DFT results

| formula | space group | system | method | result |
|---|---|---|---|---|
| Sc8As3SeS4 | R-3m | Te substituting for S (site 1 of 2), 1 in 8 | LDA | average DOS within approximately ±0.4 eV of the Fermi level 0.465 states/eV per atom |
| hexagonal TiCoSi | #189 | point defect Mg$_{Ti}$, 16.7% Mg-doped | HSE06 | average DOS within approximately ±0.4 eV of the Fermi level 0.297 states/eV per atom |
| tetragonal ZrWN | #129 | point defect P$_{N}$, 1 in every 8 substituted | r²SCAN | average DOS within approximately ±0.4 eV of the Fermi level 0.781 states/eV per atom |
| triclinic Sn$_{3}$Ge$_{3}$Si | #1 | - | r²SCAN | average DOS within approximately ±0.4 eV of the Fermi level 0.073 states/eV per atom |
| CaHf3N4 | P63/mmc | Cd substituting for Ca, 1 in 6 | PBEsol | average DOS within approximately ±0.4 eV of the Fermi level 0.237 states/eV per atom |
| rhombohedral Ca$_{4}$RhAu$_{3}$ | #166 | neutral point defect V$_{Au}$ (8-fold site), 32-atom simulation cell | r2SCAN+SOC | average DOS within approximately ±0.4 eV of the Fermi level 0.460 states/eV per atom |
| tetragonal LaMn$_{2}$BSi$_{2}$ | #123 | point defect Ga$_{Si}$, 1 in every 8 substituted | HSE06 | average DOS within approximately ±0.4 eV of the Fermi level 0.182 states/eV per atom; spin polarization near the Fermi level 30.07 %; total spin magnetic moment of the cell 8.259 μB; largest atomic spin magnetic moment 1.407 μB |
| orthorhombic Au$_{2}$Cu$_{3}$Zn$_{3}$ | #47 | point defect Ni$_{Cu}$ (next to 4 Au, 4 Cu and 4 Zn), 1 in every 12 substituted | r²SCAN | average DOS within approximately ±0.4 eV of the Fermi level 0.293 states/eV per atom |
| orthorhombic MgAg$_{2}$Ga$_{5}$ | #55 | - | HSE06 | average DOS within approximately ±0.4 eV of the Fermi level 0.283 states/eV per atom |
| trigonal Pt$_{4}$S$_{2}$Se$_{5}$Te | #156 | neutral point defect V$_{Se}$ (site 2 of 5), 36-atom simulation cell | HSE06+D3(BJ) | average DOS within approximately ±0.4 eV of the Fermi level 0.218 states/eV per atom |
| rhombohedral LaNiCu$_{2}$ | #160 | neutral point defect V$_{Cu}$ (6-fold site), 32-atom simulation cell | r²SCAN | average DOS within approximately ±0.4 eV of the Fermi level 0.583 states/eV per atom |
| beta-Ti$_{3}$Au | - | - | rev-vdW-DF2 | average DOS within approximately ±0.4 eV of the Fermi level 1.114 states/eV per atom |